First-principles data

Formula; Symmetry; Theory; Result
C40H26K2O8; No. 15; r2SCAN+rVV10; "O 2p electron count per atom (filled states) 4.7; normalized first moment of the occupied O 2p projected density of states about the VBM -3.45 eV"
NH4B6PO10(OH)4·H2O; No. 2; r2SCAN+rVV10; "P 3p electron count per atom (filled states) 1.1; normalized first moment of the occupied P 3p projected density of states about the VBM -5.98 eV; O 2p electron count per atom (filled states) 4.9; normalized first moment of the occupied O 2p projected density of states about the VBM -3.08 eV"
CaSb3; No. 2; r2SCAN+rVV10; "Sb 5s electron count per atom (filled states) 1.8; Sb 5s-band center vs. EF (occupied states) -9.10 eV; Sb 5p electron count per atom (filled states) 3.6; Sb 5p-band center vs. EF (occupied states) -2.63 eV"
C16H11CdIN2O; No. 2; r2SCAN+rVV10; "N 2p electron count per atom (filled states) 3.5; normalized first moment of the occupied N 2p projected density of states about the VBM -4.96 eV; H 1s electron count per atom (filled states) 0.7; normalized first moment of the occupied H 1s projected density of states about the VBM -6.49 eV; Cd 4d electron count per atom (filled states) 10; normalized first moment of the occupied Cd 4d projected density of states about the VBM -7.53 eV"